DFT results

## Fe6Cr2MoMn3 [Immm, No. 71]
DFT-PBEsol results
mean interatomic distance between molybdenum and its 8 nearest neighbouring atoms: 2.484 Å